First-principles data

| Formula | System | Method | Remark | Result |
|---|---|---|---|---|
| α-cristobalite SiO2(101) slab terminated by 4.9 single Si–OH groups per nm² of surface | etch step (*O)2ZrF2 + HCl(g) → (*O)ZrClF2···*OH (HCl adding across the Zr-O back bond; once the site has reacted with 1 HF; Zr in place of the reacting Si atom; the site also has a dative bond to *OH), cell area 1.63 nm² | HSE06-D3(BJ)//r2SCAN+rVV10 | - | theoretical gap of the thin slab with its surface states (before the step) 7.48 eV; highest occupied level of the slab (before the step, relative to vacuum) -9.23 eV; lowest unoccupied level of the slab (before the step, relative to vacuum) -1.74 eV; theoretical gap of the thin slab with its surface states (at the transition state) 7.02 eV; theoretical gap of the thin slab with its surface states (with the products adsorbed) 6.54 eV |
| reaction COH* → OH* + C* on Sc/Si-terminated ScSi(010) (axes c < a < b) | - | harmonic transition-state theory on optB88-vdW//rev-vdW-DF2 | the same calculation in rev-vdW-DF2 missed its lab check on barriers; no saddle, as the path falls straight to the products | log10 of the backward rate constant in s⁻¹ (300 °C, per site at unit coverages) -2.3 |
| gas-phase dissociation P(iPr)Cl2 → PCl2 + iPr | - | ωB97M-V//ωB97X-D3(BJ) | not checked against measurements | bond dissociation energy at 0 K 2.83 eV |
| splitting of CCHCH2CCCHCHC* into co-products CCHCH2CC* and CHCHC* on the (0001) face of ruthenium | - | rev-vdW-DF2 | not checked against measurements | reaction energy (each species adsorbed separately) 0.17 eV |
| the aqueous conversion of [CrF2(H2O)3] (square pyramidal, quintet) to [CrF2(H2O)4] (octahedral, quintet) | balanced by liquid water | ωB97M-V/SMD//B3LYP-D4 with 12 explicit outer waters and a learned potential's vibrations | not checked against measurements; unsure by about 10 kJ/mol | standard Gibbs energy change at 25 °C 5.0 kJ/mol |
| metal-insulator-metal stack (monoclinic HfO2(001), Ti3AlC(001) electrodes) | mean line of the regular Ti atoms inside the electrode in a stack | PBEsol ΔSCF on r2SCAN geometries | one small model of the interface | core-level Ti 2p3/2 binding energy (from the Fermi level, calibrated to one measured line) 454.59 eV |
| InGaZnO4 (amorphous, quench rate = 3 K/ps) | O atom (neighbours Ga at 1.81 Å (which has 4 O), Ga at 1.89 Å (6 O), In at 2.22 Å (6 O); 2.7 Å from the defect) at interstitial H (charge -1; as H on metal; nearest metals Zn at 1.6 Å, Ga at 2.0 Å, Zn at 2.2 Å, Zn at 2.8 Å and Ga at 2.9 Å) | DFT (r2SCAN) | such values missed their lab check; a learned potential made the glass; usually not the lowest form at this charge | quadrupole coupling C_Q of ¹⁷O 5.61 MHz; field-gradient asymmetry η 0.87 |
| amorphous In-Ga-Zn-O (In:Ga:Zn = 3:1:2) | In atom (bonded to 5 O; 2.58 Å from the defect) at interstitial H (charge +1; as a hydroxyl; nearest metals Ga at 2.4 Å, In at 2.6 Å, In at 2.6 Å, Zn at 2.7 Å and In at 2.8 Å) | DFT (r2SCAN) | not checked against measurements; a learned potential made the glass; without the cell's charged background, about 0.2 eV higher per unit of positive charge; with the core hole its sign may differ | initial-state In 1s binding-energy shift (relative to its element's mean in the defect-free film) 0.43 eV; initial-state In 1s binding-energy shift (relative to the same atom without the defect) 0.36 eV |
| H2 on the Al/Ni-terminated (110) surface of NiAl at an initial O coverage of 8.5 atoms nm⁻² | supercell area of 0.94 nm² | r2SCAN+rVV10//rev-vdW-DF2 | the same calculation in rev-vdW-DF2 missed its lab check on clean surfaces | adsorption energy (negative if bound) -0.09 eV; change in adsorption energy from the clean surface (positive if weaker) -0.05 eV |
| hydroxylated rutile SnO2(110), with 4.7 terminal OH and 4.7 bridging OH per nm² | Si atom (in C3H9Si; bonded to 3 C, and to O of the surface) of the adsorbed product of the step O-H* + SiMe3(NMe2) → O-SiMe3* + HNMe2, coverage = 0.78/nm2 | PBEsol ΔSCF on r2SCAN+rVV10 geometries | not checked against measurements; the product may have lower forms | core-level Si 2p3/2 binding-energy shift (relative to Si bonded to N and 3 C in gaseous SiMe3(NMe2)) -0.48 eV |
| adlayer of atomic Mo on Mo/N-terminated β-Mo2N(001) | supercell area of 1.08 nm² | rev-vdW-DF2 | not checked against measurements; at best metastable in rev-vdW-DF2; lies above a mixture of thinner and denser layers in rev-vdW-DF2 | mean formation energy per adsorbate (11.1 per nm², against Mo(s)) 0.87 eV |
| V_O defect in amorphous In-Ga-Zn oxide, In/Ga/Zn = 1/3/2 | mean value for 3 oxygen sites, each adjacent to 1 indium, 1 gallium and 2 zinc atoms | hybrid DFT (HSE06) | a learned potential made the glass; not checked against measurements | lowest single-hop barrier (charge +2, the vacancy moves) 0.56 eV |